## La3YO (Pm-3m, no. 221), pressurized to 1 GPa
DFT-LDA results
D(E) averaged from about 0.2 eV below to about 0.2 eV above EF: 0.754 states/eV per atom

## ScZn3 (Fm-3m, no. 225)
r2SCAN meta-GGA results
D(E) averaged from about 0.2 eV below to about 0.2 eV above EF: 0.284 states/eV per atom
mean Fermi speed: 8.297 10⁵ m/s

## InSnSb (P63mc, no. 186), +1.2% uniaxial deformation along [0001]
HSE06 hybrid DFT results
D(E) averaged from about 0.2 eV below to about 0.2 eV above EF: 0.350 states/eV per atom
E(ε) − E(0): 0.599 meV atom⁻¹
stress along the uniaxial loading direction (positive for tension): 0.582 GPa

## Ti3S2Se3Te (P3m1, no. 156), +1.8% [11-20]/[1-100] shear strain
MS-PBEl results
D(E) averaged from about 0.2 eV below to about 0.2 eV above EF: 0.288 states/eV per atom